With r²SCAN, we obtain for H added to a threefold-coordinated C atom (bonded to three Si) near the interface of SiO2 with the polar surfaces of 4H-SiC (model 3) (4H-SiC(000-1) C-face/SiO2, interface no. 2, 0.9 Å on the semiconductor side) (remark: one site in one model; a lower structure may be missing; the same calculation in HSE06 missed its lab check) a binding energy (positive if bound) relative to interstitial H 5.0 Å into the 4H-SiC (Fermi level at the VBM of 4H-SiC) of 2.86 eV, a binding energy (positive if bound) relative to interstitial H 5.0 Å into the 4H-SiC (Fermi level at mid-gap of 4H-SiC) of 4.16 eV and a binding energy (positive if bound) relative to interstitial H 5.0 Å into the 4H-SiC (Fermi level at the CBM of 4H-SiC) of 2.13 eV.